Computed values

Calculations on Ca4PSn(101) surface [No. 123] (12.3 Å film) with GGA-PBEsol yield a surface formation energy of 0.54 J/m2. Calculations on Ta3VW2(110) surface [No. 123] (9.0 Å film) with SOGGA (remark: doubtful: it includes the strain energy of another functional's geometry) yield a surface formation energy of 3.09 J/m2. With HSE, we obtain for ordered Cd0.2Zn0.8O(100) surface [No. 82] (7.3 Å film) a surface formation energy of 1.46 J/m2. Calculations on the (11-20) surface of BaCeN2 [P63/mmc] (3.6 Å film) with r²SCAN yield a surface formation energy of 0.57 J/m2. Calculations on the (001) surface of Au6CuIn2 [P42/mnm] (4.0 Å film) with GGA-PBEsol yield a surface formation energy of 1.03 J/m2. With HISS, we obtain for LuO3Y(0001) surface [No. 148] (9.9 Å film) (remark: doubtful: it includes the strain energy of another functional's geometry) a surface formation energy of 1.63 J/m2. With GGA-PBEsol, we obtain for In5Ir2(001) surface [No. 15] (7.6 Å film) a surface formation energy of 0.96 J/m2. Calculations on the (110) surface of Ca3MgAg2 [P4/mmm] (10.3 Å film) with r²SCAN yield a surface formation energy of 0.61 J/m2.